DFT results

ZrO2:Y,Ce (P21/c monoclinic), Y on 6.25% and Ce on 3.12% of cation sites, compensating vacancies on 1.56% of O sites (stress-free, one quasi-random Zr29Y2CeO63 cell) was studied in r²SCAN+rVV10, where its shortest edge of the pseudocubic cell equals 5.159 Å, its middle edge of the pseudocubic cell equals 5.246 Å and its longest edge of the pseudocubic cell equals 5.310 Å.

Within r²SCAN, lanthanum-doped Hf0.75Zr0.25O2, monoclinic P21/c polymorph, 12.5% cation-site substitution, 3.12% of O sites vacant as compensation (stress-free, one quasi-random Hf21Zr7La4O62 cell) (remark: not checked against measurements) is found to have a shortest edge of the pseudocubic cell of 5.205 Å, a middle edge of the pseudocubic cell of 5.246 Å and a longest edge of the pseudocubic cell of 5.361 Å.